First-principles data

Crystal  Method  Valence offset (film less substrate) [eV]  Conduction offset (film less substrate) [eV]
cubic BN(110) with a TiO2(110) [P42/mnm] overlayer  r²SCAN+rVV10 with HSE06 band edges  -0.958  -3.38
AlInN2(010) [wurtzite (10-10)] with a NaF(100) overlayer  r²SCAN+rVV10 with HSE06 band edges  -4.21  2.11
Pm-3m BaZrO3(100) on Pm-3m UO3(100)  r²SCAN+rVV10 with HSE06 band edges  -0.939  1.40
Si(100) with a CaMoO4(001) overlayer  r²SCAN+rVV10 with HSE06 band edges  -3.56  0.148
CdTe(110) with a SrTa2O6(001) overlayer  r²SCAN+rVV10 with HSE06 band edges  -2.79  0.725
BaSrTi2O6(110) [perovskite (100)] with a PbClF(001) overlayer  r²SCAN+rVV10 with HSE06 band edges  -1.51  -0.525
F-43m BN(100) on P4/mbm RbAlF4(001)  r²SCAN+rVV10 with HSE06 band edges  2.02  -1.85
Fm-3m NiO(100) on P42/mnm MgF2(100)  r²SCAN+rVV10 with HSE06 band edges  5.49  0.483